Simulation summary

[PET-OMat-S (machine-learned potential)] hafnium zirconium oxide (Hf3Zr2O10) [R-3m], (10-10) plane strained biaxially by +3%: energy relative to the unstrained cell = 19.62 meV/atom, mean in-plane stress, positive in tension = 9.255 GPa